Computed values

AlN (aluminum nitride), (112̄0) thin film, ~11 Å thick, outermost Al replaced by Sc | PBE | average distance from each atom to its closest neighbor 1.920 Å | vertical height h between the lowest and highest atoms 9.778 Å | distance from a substituent to the closest unsubstituted atom of the slab 2.035 Å
InSc₂N₃(010) (Immm), 4.5 Å thick | PET-MAD-S 1.6+D3(BJ) (machine-learned potential) | surface energy γ 1.45 J/m²
ordered W₀.₅Mo₀.₅Se₂ (Pmma) | revTPSS (remark: doubtful: it includes the strain energy of another functional's geometry) | formation energy from the elements -0.64 eV per atom
Sr₂HfZrO₆(100) (I4/m), 8.7 Å thick | r2SCAN | ionization potential 6.10 eV